{"formula": "rubidium molybdenum chloride Rb2MoCl6", "sg": "#166", "xc": "r2SCAN+U+rVV10", "average molybdenum spin moment with its induced spin polarisation included [Bohr magnetons]": 2}
{"formula": "RbCr(SeO4)2", "sg": "#147", "xc": "DFT-r2SCAN", "average chromium spin moment with its induced spin polarisation included [Bohr magnetons]": 3}
{"formula": "nickel manganese oxide NiMn3O8", "sg": "#166", "xc": "r2SCAN+U", "average manganese spin moment with its induced spin polarisation included [Bohr magnetons]": 3}
{"formula": "Sc2CoNi3", "sg": "R-3m", "xc": "DFT-r2SCAN", "average cobalt spin moment with its induced spin polarisation included [Bohr magnetons]": 1.26}
{"formula": "silver manganese scandium chloride AgMnScCl6", "sg": "#163", "xc": "r2SCAN+U", "average manganese spin moment with its induced spin polarisation included [Bohr magnetons]": 5}
{"formula": "cadmium zinc palladium fluoride CdZnPdF6", "sg": "#163", "xc": "DFT-r2SCAN", "average palladium spin moment with its induced spin polarisation included [Bohr magnetons]": 2}
{"formula": "intermetallic ScZrIn2", "sg": "#47", "xc": "DFT-r2SCAN", "average scandium spin moment with its induced spin polarisation included [Bohr magnetons]": 0.82}
{"formula": "cesium manganese fluoride Cs3MnF5", "sg": "#140", "xc": "r2SCAN+U", "average manganese spin moment with its induced spin polarisation included [Bohr magnetons]": 5}
{"formula": "titanium indium nitride Ti3InN", "sg": "#221", "xc": "DFT-r2SCAN", "remark": "With all its spins parallel, the crystal lies 8.0 meV per spin above this order in r2SCAN, which is far more than in the model. So its spins don't follow the model, and none of these values can be relied on", "average titanium spin moment with its induced spin polarisation included [Bohr magnetons]": 0.53}
{"formula": "cesium cobalt selenide Cs2CoSe2", "sg": "#72", "xc": "DFT-r2SCAN", "average cobalt spin moment with its induced spin polarisation included [Bohr magnetons]": 2.81}
{"formula": "rubidium indium titanium bromide RbIn2TiBr6", "sg": "#2", "xc": "r2SCAN+U+rVV10", "average titanium spin moment with its induced spin polarisation included [Bohr magnetons]": 1}
{"formula": "ruthenium dioxide", "sg": "#60", "xc": "DFT-r2SCAN", "average ruthenium spin moment with its induced spin polarisation included [Bohr magnetons]": 1.31}